DFT results

Within MACE-MPA-0 (machine-learned potential), Au substituting for Mn in tau-MnAl in P4/mmm (1 in 16) (remark: doubtful: it relaxed to a cell whose proportions differ from the given one's by over 8%) is found to have a substitution energy E_sub of 0.3 eV.

Zr substituting for Ta (3-fold site) in Ta3AlC2 in P63/mmc (1 in 24) was studied in r²SCAN, where its substitution energy E_sub equals -0.3 eV.

Within PBEsol, the point defect Ag_Sc in Sc2C (discandium carbide) in P-3m1 (1/18 substitution) is found to have a substitution energy E_sub of 1.6 eV.

Sn substituting for In (next to 4 As) in In4AlN2As3 in Cm (1 in 12) was studied in r²SCAN, where its substitution energy E_sub equals 0.4 eV.